Calculated properties

Formula & Space group & Case & Functional & Remark & Surface energy per unit area [J/m²] \\
\hline
orthorhombic TaIr$_{2}$(0 1 0) surface & Cmmm, No. 65 & 12.0 Å slab & SCAN+rVV10 & doubtful: it includes the strain energy of another functional's geometry & 3.70 \\
SrAuP & Immm & (100) surface, 8.6 Å film & DFT-r2SCAN & - & 0.91 \\